Computed values

Crystal  System  Method  Result
gas-phase protonolysis TS for TaH2I3 + H2 → TaH3I2 + HI  S = 0 pathway  ωB97X-D3(BJ)  bond-breaking Ta···I distance 3.00 Å; Ta-I Mayer bond order (breaking bond) 0.44; breaking-bond distance r(H–H) 1.62 Å; MBO(H–H) for the bond being broken 0.04; bond-forming Ta···H distance 1.77 Å; forming-bond Ta-H Mayer BO 0.89
entrance-channel complex of the gas-phase TaI5 + SiH(CH3)3 → TaHI4 + SiI(CH3)3 exchange reaction  multiplicity: singlet  ωB97X-D3(BJ)  r(Ta–I) of the scissile bond 2.67 Å; bond order (Mayer) of the Ta–I bond broken on going from reactants to products 1.19; r(Si–H) of the scissile bond 1.52 Å; bond order (Mayer) of the Si–H bond broken on going from reactants to products 0.58; r_Ta–H (bond formed during the reaction) 1.97 Å; Mayer bond index of the Ta-H bond that the reaction creates 0.26